Calculated properties

Crystal & Theory & Remark & log10 of the forward rate constant in s⁻¹ at 200 °C & log10 of the forward rate constant in s⁻¹ at 300 °C & log10 of the forward rate constant in s⁻¹ at 400 °C & log10 of the site-normalized backward rate constant in s⁻¹ at unit coverages, 300 °C \\
\hline
cyclo[CH(O)CHCHCHCHCH]* → cyclo[CCHCH(O)CHCHCH]* + H* on Ru(0001) & harmonic transition-state theory on optB88-vdW//rev-vdW-DF2 & the same calculation in rev-vdW-DF2 missed its lab check on barriers & 5.0 & 6.5 & 7.5 & 8.7 \\